DFT results

When Ag3AsSe4 (P-43m, #215) is calculated with r²SCAN+D3(BJ) (remark: doubtful: it includes the strain energy of another functional's geometry), the formation energy is -0.03 eV per atom.